First-principles data

r²SCAN+rVV10 shifted to the HSE06 gap gives InSnICl$_{2}$ (space group P1) an optical absorption edge at 1 μm⁻¹ (direct transitions only) of 2.85 eV, a calculated absorption edge offset above E$_{g}$ of 0.21 eV, an optical absorption edge at 10 μm⁻¹ (direct transitions only) of 3.11 eV, a 589 nm absorption coefficient due to k-conserving transitions of 0.00 per μm and a η$_{max}$ of an ideal 0.5 μm thick solar cell (direct transitions only) of 5.8 %.
r²SCAN shifted to the HSE06 gap gives β-RbSiH$_{3}$ a principal refractive index at 589 nm (axis inclined 40° to c) of 1.93, a refractive index for 589 nm light polarised at an angle of 21° to the a-axis of 1.99 and a refractive index at 589 nm for light polarized along b of 2.02.
r²SCAN+rVV10 shifted to the HSE06 gap predicts that C8H8Ag2N6O7S (space group Cc) has an optical absorption edge at 1 μm⁻¹ (direct transitions only) of 3.22 eV, a calculated absorption edge offset above E$_{g}$ of 0.01 eV, an optical absorption edge at 10 μm⁻¹ (direct transitions only) of 3.35 eV, a 589 nm absorption coefficient due to k-conserving transitions of 0.00 per μm and a η$_{max}$ of an ideal 0.5 μm thick solar cell (direct transitions only) of 2.7 %.
r²SCAN+rVV10 gives C14H11F2N3S (space group P-1) a per-atom electron population of the occupied C(2p) states of 2.7, a C 2p-band center vs. VBM (occupied states) of -5.18 eV, a per-atom electron population of the occupied H(1s) states of 0.7, a H 1s-band center vs. VBM (occupied states) of -5.56 eV, a per-atom electron population of the occupied N(2p) states of 3.5 and a N 2p-band center vs. VBM (occupied states) of -3.60 eV.